First-principles data

the reaction MoO(C2H5)F3* → MoO(C2H4)F3* + H* on Mo(110) was studied in optB88-vdW//rev-vdW-DF2 (remark: this method puts whole depositions too far uphill), where its reaction energy (each species adsorbed separately) equals -0.55 eV.
Within RPBE//rev-vdW-DF2, the reaction SiCH3* + H* → CH4* + Si* on Ni/Si-terminated NiSi(111) (remark: not checked against measurements) is found to have a reaction energy (each species adsorbed separately) of 0.50 eV.
CH2C(C)O* → CHC(C)O* + H* on Rh(211) was studied in r2SCAN+rVV10//rev-vdW-DF2 (remark: not checked against measurements; the slab's lower magnetic state isn't used), where its reaction energy (each species adsorbed separately) equals 0.09 eV.
the reaction SiCH2CHCH2* → CH2CHCH2* + Si* on Si-terminated IrSi(011) (axes b < a < c) was studied in RPBE//rev-vdW-DF2 (remark: not checked against measurements), where its reaction energy (each species adsorbed separately) equals 0.20 eV.
Within r2SCAN on r2SCAN+rVV10 geometries, the reaction Si-O + HF → Si-F + H-O of one molecule with one Si-O bond in amorphous carbon-doped silicon oxide (SiCOH) with a methyl/Si molar ratio of one third (represented by Si30C10O55H30) (single typical site: bond length 1.61 Å, Si under attack with 4 O neighbors, departing O with 2 Si neighbors and a bond angle of 132°) (remark: the same calculation in r2SCAN+rVV10 missed its lab check on reaction energies; the glass is a bond-switching model) is found to have a reaction energy (from the free gas and the empty glass, negative if favourable) of 0.29 eV.
Within rev-vdW-DF2, the decomposition of surface-bound CH2OH to surface-bound CH2 and OH on silicon-terminated NiSi2(111) (remark: not checked against measurements) is found to have a reaction energy (each species adsorbed separately) of -0.88 eV.
Within r2SCAN+rVV10//rev-vdW-DF2, bond cleavage in Ta(CH3)(NH2)Cl2* yielding Ta(CH3)(NH)Cl2* + H* on ε-TaN(10-11) terminated by N atoms (remark: this method puts whole depositions too far uphill) is found to have a reaction energy (each species adsorbed separately) of -1.32 eV.
Within optB88-vdW//r2SCAN+rVV10, the reaction O-H* + Hf(MeCp)2Me(OMe) → O-Hf(MeCp)2(OMe)* + CH4 (Hf(MeCp)2Me(OMe) = methoxo(methyl)bis(methylcyclopentadienyl)hafnium) at a full inhibitor layer of butylphosphonic acid (bound by BuPO3H2 + OH* → PC4H10O3* + H2O; 3.3 per nm²) on amorphous HfO2 with 6.7 OH per 100 Å² of surface (1.19 nm² supercell) (remark: not checked against measurements; a spectator ligand has slipped on or left its metal; one patch of a glass that a learned potential made; the separated products may be too high) is found to have a reaction energy (from the separated reactants to the separated products) of -0.42 eV.
The reaction butanal → butanal* (bound by its C and its O) on amorphous Al2O3 with 7.2 OH per 100 Å² of surface (1.11 nm² supercell) was studied in ωB97M-V//r2SCAN+rVV10 (remark: not checked against measurements; one patch of a glass that a learned potential made; the product is barely a minimum; the slab has a lower form), where its reaction energy (from the separated reactants to the adsorbed products) equals -0.63 eV.
The reaction [C4H9S]* + HfCl4 → Cl* + [C4H9S]HfCl3 at a full inhibitor layer of butanethiol (bound by BuSH → C4H9S* + ½ H2; 5.6 per nm²) on bare TiN(100) surface (1.78 nm² supercell) was studied in r2SCAN+rVV10 (remark: not checked against measurements; in the adsorbed product the ligand only bridges to the surface; other bonds change too; the reference layer relaxed to a lower form), where its reaction energy (from the separated reactants to the adsorbed products) equals 0.18 eV.
The reaction Br* + H* → HBr(g) (recombinative desorption) at facing atoms of two dimer rows (Ge-Br and Ge-H) on otherwise clean Si(001)-2×1 (2.36 nm² cell) was studied in HSE06-D3(BJ)//r2SCAN+rVV10 (remark: not checked against measurements; a bare dimer is flat rather than buckled in some state; a state with two lone dangling bonds may have a lower, spin-polarized form), where its reaction energy (to the separated products) equals 1.94 eV.
Within r2SCAN+rVV10//rev-vdW-DF2, the reaction MoO2Cl2* + Si* → MoO2Cl* + SiCl* on Mo/Si-terminated tetragonal MoSi2(110) (remark: this method puts whole depositions too far uphill) is found to have a reaction energy (each species adsorbed separately) of 0.49 eV.
Within rev-vdW-DF2//r2SCAN+rVV10, the etch step (*NH)(*O)SiF2 + H2O(g) → (*NH)SiF2(OH) + *OH (H2O breaking the Si-O back bond; once the site has reacted with 1 HF) on amorphous Si2N2O surface with 1.7 NH2/nm², 3.4 OH/nm² and 3.4 NH/nm² (at the Si that starts bonded to F at 1.58, F at 1.60, O at 1.62 and N at 1.68 Å, whose 1.62 Å bond breaks, 1.18 nm² cell) (remark: not checked against measurements; its edge-sharing tetrahedra may be unusually reactive; one patch of a glass that a learned potential made; one site of one small amorphous model; the surface is metastable, as it has a lower form) is found to have a reaction energy (from the separated reactants to the product) of 0.08 eV.
Within r2SCAN+rVV10//rev-vdW-DF2, SiHOH* → SiOH* + H* on W(110) (remark: not checked against measurements) is found to have a reaction energy (each species adsorbed separately) of -0.48 eV.
Within RPBE//r2SCAN+rVV10, the etch step *AuF + *F → AuF2(g) (the Au is an adatom, and takes F from the terrace) on Au(111) whose terrace holds 7.7 F atoms per nm² (1.16 nm² surface cell) (remark: not checked against measurements; the initial surface has a lower form) is found to have a reaction energy (to the adsorbed products, before desorption) of -1.03 eV and a reaction energy (to the adsorbed product in its lowest form found) of -1.12 eV.
Within optB88-vdW//rev-vdW-DF2, Ru(C2H4)F4(a) → RuF4(a) + C2H4(a) on the ruthenium (0001) surface (remark: this method puts whole depositions too far uphill) is found to have a reaction energy (each species adsorbed separately) of -0.13 eV.
The reaction O-H* + Ru(tmm)(CO)3 → O-Ru(CO)3(tmm·H)* (Ru(tmm)(CO)3 = tricarbonyl(trimethylenemethane)ruthenium) at a full inhibitor layer of acetylacetone (enol) (bound by Hacac + OH* → C5H7O2* + H2O; 2.8 per nm²) on Cu2O(100) with 5.6 bridging OH per nm² (a model of copper's native oxide) (1.43 nm² cell) was studied in r2SCAN+rVV10 (remark: not checked against measurements), where its reaction energy (from the separated reactants to the adsorbed products) equals 1.78 eV.
cleavage of oxygen from surface-bound WOI4, with WI4 and O both staying adsorbed, on tetragonal WSi2(112) terminated by silicon was studied in RPBE//rev-vdW-DF2 (remark: this method puts whole depositions too far uphill; the surface itself rearranges), where its reaction energy (each species adsorbed separately) equals 0.11 eV.
Within optB88-vdW//rev-vdW-DF2, AlH(CH3)2* + RhCl3* → AlH(CH3)2Cl* + RhCl2* on RhAl(110) (Al/Rh termination) (remark: this method puts whole depositions too far uphill; a bond is so stretched that an adsorbate may be little more than its pieces) is found to have a reaction energy (each species adsorbed separately) of -0.93 eV.
Within RPBE//r2SCAN+rVV10, the reaction H(g) + H* → H2(g) (abstraction by a radical) at a surface Ge atom on H-terminated Ge(110) (1.36 nm² surface cell) (remark: not checked against measurements) is found to have a reaction energy (from the separated reactants to the separated products) of -1.64 eV, a reaction energy (from the separated reactants to the adsorbed products, before desorption) of -1.64 eV and a desorption energy of the gaseous product of -0.01 eV.
the decomposition of surface-bound CH3CH to surface-bound CH3 and CH on silicon-terminated Mo5Si3(110) was studied in r2SCAN+rVV10//rev-vdW-DF2 (remark: not checked against measurements), where its reaction energy (each species adsorbed separately) equals -0.16 eV.
Within r2SCAN+rVV10, the reaction O-H* + SiH2(NEt2)2 → O-SiH2(NEt2)* + HNEt2 (SiH2(NEt2)2 = bis(diethylamino)silane) at a full inhibitor layer of (dimethylamino)trimethylsilane (bound by SiMe3(NMe2) + H* → SiC3H9* + C2H7N; 0.7 per nm²) on methylated amorphous SiO2 with 2.8 Si-CH3/nm² and 1.4 OH/nm² (model of SiOCH) (1.45 nm² supercell) (remark: not checked against measurements; one patch of a glass that a learned potential made; the by-product is still bonded; the slab may have a lower form) is found to have a reaction energy (from the separated reactants to an intermediate that still holds the by-product) of -0.71 eV.
Within optB88-vdW//rev-vdW-DF2, the reaction Ir(CH2CHCHCH2)(Cp)* + O* → Ir(CH2CHCCH2)(Cp)* + OH* on Ir(211) (remark: this method puts whole depositions too far uphill) is found to have a reaction energy (each species adsorbed separately) of -0.97 eV.
Within optB88-vdW//rev-vdW-DF2, the reaction CCCHCHCC* → CHCHCC* + C2* on Si/Ti-terminated C54-TiSi2(131) (axes a < b < c) (remark: not checked against measurements) is found to have a reaction energy (each species adsorbed separately) of 0.10 eV.